Simulation summary

In2 Mg3 Sn4 (space group C2/m, no. 12) was studied in DFT (r2SCAN), where its resistivity times mean free path along worst axis equals 12.4 ×10⁻¹⁶ Ω m².

Ga1 Pd1 Sc1 (space group P63/mmc, no. 194) was studied in DFT (r2SCAN), where its resistivity times mean free path along worst axis equals 15.9 ×10⁻¹⁶ Ω m².